Calculated properties

Crystal & System & Functional & Remark & E_B(O 1s, with defect) − E_B(O 1s, same atom without defect) [eV] & Initial-state component of the O 1s CLS vs. the same atom in the defect-free cell [eV] & O 1s chemical shift due to final-state effects, relative to the same atom in the defect-free system [eV] \\
\hline
non-crystalline Al2O3 layer over a non-crystalline InGaZnO4 underlayer & O atom (bonded to 1 H at 0.97 Å and 2 In at 2.15 to 2.22 Å; bonded to the added H; 6.9 Å into the amorphous InGaZnO4 from the interface) at W on Ga's site with added H (charge +4; 6.7 Å into the amorphous InGaZnO4 from the interface) in a stack & PBEsol ΔSCF on HSE06 geometries & atoms' shifts narrowly missed their lab check; one small model of the interface; includes a wider rearrangement of the stack & 2.13 & 1.40 & 0.73 \\